## WTiO4 in P21/c, +2% uniaxial strain along [100]
PBE results
lattice parameter along the a axis: 5.720 Å
b lattice parameter: 4.743 Å
lattice parameter c: 5.662 Å
theoretical density: 7.304 g/cm^3
nearest-neighbor distance averaged over all atoms: 1.994 Å
distance from titanium to the closest atom in its first coordination shell: 2.020 Å

## ScCu2GaO4 in P312, no. 149
PBEsol results
lattice parameter along the a axis: 5.357 Å
lattice parameter c: 11.39 Å
theoretical density: 5.382 g/cm^3
nearest-neighbor distance averaged over all atoms: 1.886 Å

## 2H-WSe2 in P63/mmc
PBE+D3(BJ) results
lattice parameter along the a axis: 3.281 Å
lattice parameter c: 12.79 Å
theoretical density: 9.522 g/cm^3
nearest-neighbor distance averaged over all atoms: 2.536 Å
distance from selenium to the closest atom in its first coordination shell: 2.536 Å
longest Se bond length in the first coordination shell: 2.536 Å
experiment: a = 3.29, c = 12.95 Å (hexagonal), density = 9.2 g/cm³

## AlNbRu6 in P4/mmm, no. 123
r2SCAN results
lattice parameter along the a axis: 3.859 Å
lattice parameter c: 7.599 Å
theoretical density: 10.65 g/cm^3
nearest-neighbor distance averaged over all atoms: 2.688 Å
distance from niobium to the closest atom in its first coordination shell: 2.729 Å
longest Nb bond length in the first coordination shell: 2.741 Å